First-principles data

C [Fd-3m], Mn_{i} defect
functional: DD-RSH-CAM
shortest Mn–C separation, defect charge +1: 1.74 angstrom
shortest Mn–C separation, defect charge 0: 1.73 angstrom
shortest Mn–C separation, defect charge -1: 1.73 angstrom

3C-SiC, Mn_{i} defect
functional: hybrid DFT (HSE06)
shortest Mn–C separation, defect charge +2: 1.95 angstrom
shortest Mn–Si separation, defect charge +1: 2.07 angstrom